First-principles data

Compound, Functional, E_bind [eV], Memory window [V], log10 of the retention time in seconds, log₁₀ of the erasing time in s
threefold-coordinated oxygen vacancy in a 4.9 nm HfO2 film on 3.38 nm of SiO2, "VASP (HSE06 single points, Freysoldt)", 0.000, 4.75, 7.84, 0.127